Computed values

formula  symmetry  system  functional  E_strain [meV per atom]  mean in-plane stress (negative in compression) [GPa]
Fe-Pt-Pd-Ni compound Fe₅PtPdNi  No. 38  (001) in-plane biaxial strain of -0.5%  EAM (force field)  0.171  -0.461